amorphous InGaZnO_x (In/Ga/Zn molar ratio 2/2/1), O atom (bonded to 1 In, 1 Ga and 1 Zn; 3.06 Å from the defect) at interstitial H (charge -1; as H on metal; nearest metals In at 1.7 Å, Ga at 2.5 Å, Ga at 2.6 Å, Zn at 3.2 Å and Ga at 3.3 Å) by r²SCAN (remark: such values missed their lab check; a learned potential made the glass; usually not the lowest form at this charge; includes a lasting rearrangement of the glass; the sign means little, as η is near 1) → ¹⁷O quadrupole coupling constant (C_Q) -3.31 MHz, quadrupole asymmetry parameter η 0.95